Simulation summary

Task: estimate the ωB97X-D3(BJ) result for gaseous NiClBr (name: bromochloronickel).
Answer: Ni Hirshfeld charge 0.38 e, Cl Hirshfeld charge -0.21 e, Br Hirshfeld charge -0.17 e, spin population (Hirshfeld) of the nickel atom 1.64, spin population (Hirshfeld) of the chlorine atom 0.18 and spin population (Hirshfeld) of the bromine atom 0.19

Q: What does ωB97X-D3(BJ) give for gaseous Ni(PMe3)⁻ (doublet, in loosely held pieces, anion of: (trimethylphosphine)nickel)?
A: The Ni Hirshfeld charge is -0.81 e and the spin population (Hirshfeld) of the nickel atom is 1.01.

Q: What does ωB97X-D3(BJ) give for gaseous Ni(OAc)2 (name: bis(acetato)nickel) (remark: a ground state's spin is unsure)?
A: The Ni Hirshfeld charge is 0.50 e, the Hirshfeld charge on each acetato ligand is -0.25 e, the spin population (Hirshfeld) of the nickel atom is 1.72 and the Hirshfeld spin population on each acetato ligand is 0.14.

Task: estimate the ωB97X-D3(BJ) result for gaseous Ni(CO)2(thf)⁺ (doublet, cation of: dicarbonyl(tetrahydrofuran)nickel).
Answer: Ni Hirshfeld charge 0.23 e, net Hirshfeld charge of each carbonyl (CO) ligand 0.20 e, Hirshfeld charge on the tetrahydrofuran ligand 0.38 e, spin population (Hirshfeld) of the nickel atom 0.91, sum of the C and O Hirshfeld spin populations in each carbonyl ligand 0.02 and Hirshfeld spin population on the tetrahydrofuran ligand 0.05

Q: What does ωB97X-D3(BJ) give for gaseous Ni(MeCp)(allyl)⁻ (doublet, anion of: (allyl)(methylcyclopentadienyl)nickel)?
A: The Ni Hirshfeld charge is 0.09 e, the Hirshfeld charge on the MeCp ligand is -0.56 e, the Hirshfeld charge of the allyl group is -0.52 e, the spin population (Hirshfeld) of the nickel atom is 0.80, the MeCp spin population (Hirshfeld) is 0.09 and the Hirshfeld spin population on the allyl ligand is 0.11.

Q: What does ωB97X-D3(BJ) give for gaseous NiF⁻ (triplet, anion of: nickel monofluoride) (remark: a ground state's spin is unsure)?
A: The Ni Hirshfeld charge is -0.53 e, the F Hirshfeld charge is -0.47 e, the spin population (Hirshfeld) of the nickel atom is 1.92 and the spin population (Hirshfeld) of the fluorine atom is 0.08.

Task: estimate the ωB97X-D3(BJ) result for gaseous NiCl(OH) (name: chloro(hydroxo)nickel).
Answer: Ni Hirshfeld charge 0.44 e, Cl Hirshfeld charge -0.25 e, Hirshfeld charge on the hydroxyl group -0.19 e, spin population (Hirshfeld) of the nickel atom 1.62, spin population (Hirshfeld) of the chlorine atom 0.13 and unpaired spin population on the hydroxyl ligand from Hirshfeld analysis 0.25

Task: estimate the ωB97X-D3(BJ) result for gaseous NiF(dmamp)⁺ (doublet, cation of: (1-dimethylamino-2-methyl-2-propoxo)fluoronickel).
Answer: Ni Hirshfeld charge 0.55 e, F Hirshfeld charge -0.25 e, Hirshfeld charge on the 1-dimethylamino-2-methyl-2-propoxo ligand 0.70 e, spin population (Hirshfeld) of the nickel atom 0.70, spin population (Hirshfeld) of the fluorine atom 0.06 and Hirshfeld spin population on the 1-dimethylamino-2-methyl-2-propoxo ligand 0.24

Task: estimate the ωB97X-D3(BJ) result for gaseous Ni(EtCp)F⁻ (doublet, anion of: (ethylcyclopentadienyl)fluoronickel).
Answer: Ni Hirshfeld charge 0.04 e, Hirshfeld charge on the EtCp ligand -0.58 e, F Hirshfeld charge -0.46 e, spin population (Hirshfeld) of the nickel atom 0.93, Hirshfeld spin population on the ethylcyclopentadienyl ligand 0.04 and spin population (Hirshfeld) of the fluorine atom 0.03

Q: What does ωB97X-D3(BJ) give for gaseous Ni(CO)3(py) (name: tricarbonyl(pyridine)nickel)?
A: The Ni Hirshfeld charge is -0.08 e, the net Hirshfeld charge of each carbonyl (CO) ligand is -0.04 e and the Hirshfeld charge on the pyridine ligand is 0.21 e.

Task: estimate the ωB97X-D3(BJ) result for gaseous NiHCl (name: chlorohydridonickel).
Answer: Ni Hirshfeld charge 0.42 e, H Hirshfeld charge -0.12 e, Cl Hirshfeld charge -0.29 e, spin population (Hirshfeld) of the nickel atom 1.82, spin population (Hirshfeld) of the hydrogen atom 0.07 and spin population (Hirshfeld) of the chlorine atom 0.10

Task: estimate the ωB97X-D3(BJ) result for gaseous Ni(PF3)⁻ (doublet, anion of: (trifluorophosphine)nickel).
Answer: Ni Hirshfeld charge -0.64 e, Hirshfeld charge on coordinated phosphorus trifluoride -0.36 e, spin population (Hirshfeld) of the nickel atom 0.96 and Hirshfeld spin population on the trifluorophosphine ligand 0.04

Task: estimate the ωB97X-D3(BJ) result for gaseous NiBr⁺ (triplet, cation of: nickel monobromide) (remark: a ground state's spin is unsure).
Answer: Ni Hirshfeld charge 0.81 e, Br Hirshfeld charge 0.19 e, spin population (Hirshfeld) of the nickel atom 1.46 and spin population (Hirshfeld) of the bromine atom 0.54

Q: What does ωB97X-D3(BJ) give for gaseous NiCp⁺ (triplet, cation of: (cyclopentadienyl)nickel)?
A: The Ni Hirshfeld charge is 0.63 e, the Hirshfeld charge of the cyclopentadienyl ligand is 0.37 e, the spin population (Hirshfeld) of the nickel atom is 1.38 and the sum of Hirshfeld atomic spin populations over the Cp ligand is 0.62.

Q: What does ωB97X-D3(BJ) give for gaseous Ni(acac) (name: (acetylacetonato)nickel)?
A: The Ni Hirshfeld charge is 0.24 e, the total Hirshfeld charge of the acac fragment is -0.24 e, the spin population (Hirshfeld) of the nickel atom is 0.93 and the Hirshfeld spin population on the acetylacetonato ligand is 0.07.